DFT results

- RbSnS3 in P-1: r2SCAN+rVV10 number of electrons in occupied 4p states per Rb atom 6.0, band center ε_4p − E_VBM of occupied Rb states -10.24 eV, number of electrons in occupied 5s states per Sn atom 1.2, band center ε_5s − E_VBM of occupied Sn states -7.97 eV, number of electrons in occupied 5p states per Sn atom 2.0, number of electrons in occupied 3p states per S atom 4.7
- Sc4AuGeC2 in P-6m2: r2SCAN absorption cross section per unit volume of a small sphere in water from 400 to 700 nm 17 μm²/μm³, absorption cross section per unit volume of a small sphere in water from 700 to 1350 nm 5.6 μm²/μm³